DFT results

bare Cu(111), surface Cu atom (bonded to 9 Cu, and to O of the adsorbate; 0.1 Å above the adsorbate-free surface's top heavy atom) beside intact adsorbed PO(OMe)3, coverage 1.14 per nm²
functional: PBEsol ΔSCF on r2SCAN+rVV10 geometries
remark: its lab check passed, but had no case like this
Cu 2p3/2 binding energy (referenced to the Fermi level, calibrated to one measured line): 932.42 eV
ΔEB(Cu 2p3/2) relative to the substrate line: -0.39 eV